Q: What does r²SCAN give for CrTiN₂ (#141)?
A: The bulk elastic modulus is 276 GPa.

Task: estimate the r²SCAN result for Na₄RhH₄ (#87).
Answer: bulk elastic modulus 28 GPa

Task: estimate the r2SCAN+rVV10 result for Cu2ZrTe3 (C2/m).
Answer: bulk elastic modulus 49 GPa

Task: estimate the r2SCAN+rVV10 result for TeS4O14 (P21/c).
Answer: bulk elastic modulus 21 GPa

Q: What does r²SCAN give for MgHf₃N (#63)?
A: The bulk elastic modulus is 123 GPa.

Task: estimate the r2SCAN+rVV10 result for Ru₂TiGe (#123).
Answer: bulk elastic modulus 241 GPa

Task: estimate the r²SCAN result for MgCd₄Ge₂Te₄Se₃ (#156).
Answer: bulk elastic modulus 43 GPa

Task: estimate the r²SCAN result for Ac2MgO4 (I4/mmm).
Answer: bulk elastic modulus 125 GPa

Task: estimate the r²SCAN result for MgAl3GeN5 (C2221).
Answer: bulk elastic modulus 193 GPa

Task: estimate the r2SCAN+D4 result for Y2TaC2 (P-3m1).
Answer: bulk elastic modulus 114 GPa

Q: What does r2SCAN+rVV10 give for Zn₃Ru₈Te₁₉ (#36)?
A: The bulk elastic modulus is 101 GPa.

Task: estimate the r2SCAN+U result for Ni2VO4F (P21/c).
Answer: bulk elastic modulus 83 GPa

Task: estimate the r2SCAN+rVV10 result for Fr4SF2 (Cmmm).
Answer: bulk elastic modulus 17 GPa

Q: What does r²SCAN give for CsAsO₃ (#14)?
A: The bulk elastic modulus is 23 GPa.

Task: estimate the LDA result for NbC₈ (#191).
Answer: bulk elastic modulus 255 GPa

Q: What does r²SCAN give for GaAl₃N₄ (#160)?
A: The bulk elastic modulus is 207 GPa.

Q: What does PBEsol give for Li5Sc2Ti6C3 (R-3m)?
A: The bulk elastic modulus is 50 GPa.

Q: What does r²SCAN give for NaMgB₄ (#191)?
A: The bulk elastic modulus is 116 GPa.

Q: What does r²SCAN give for Ag₂BeSiO₄ (#20)?
A: The bulk elastic modulus is 139 GPa.

Q: What does r²SCAN give for Cu₂CdGeSe₂S₂ (#5)?
A: The bulk elastic modulus is 70 GPa.

Q: What does r2SCAN+rVV10 give for CdZnInOF₅ (#7)?
A: The bulk elastic modulus is 60 GPa.

Task: estimate the r2SCAN+rVV10 result for CdGeTe₂ (#160).
Answer: bulk elastic modulus 21 GPa

Q: What does r²SCAN give for BeGaBO₄ (#148)?
A: The bulk elastic modulus is 192 GPa.

Task: estimate the r²SCAN result for HgCd₂ZnSb₄ (#7).
Answer: bulk elastic modulus 47 GPa